Simulation summary

When CdZrO₃ (R-3) is calculated with r2SCAN, the shear modulus is 49 GPa and the elastic modulus is 133 GPa.

We ran r2SCAN on CePt₃ (Pm-3m) and found that its shear modulus is 69 GPa and its elastic modulus is 185 GPa.

We ran r²SCAN+rVV10 on Ba₂RhH₂ (I4/mmm) and found that its shear modulus is 8 GPa and its elastic modulus is 21 GPa.

When Y2CuPO2 (P63/mmc) is calculated with r2SCAN, the shear modulus is 69 GPa and the elastic modulus is 176 GPa.

We ran r²SCAN+U on Ba2Sr3V3O13 (P63/m) and found that its shear modulus is 33 GPa and its elastic modulus is 86 GPa.

We ran r2SCAN on Ti₃Al₂C₂ (R-3m) (no spin) and found that its shear modulus is 120 GPa and its elastic modulus is 286 GPa.

When Ca3HfP2Se2 (Cmmm) is calculated with r²SCAN+rVV10, the shear modulus is 50 GPa and the elastic modulus is 122 GPa.

We ran PBEsol on NaLa₂Lu₃ (P-3m1) and found that its shear modulus is 16 GPa and its elastic modulus is 41 GPa.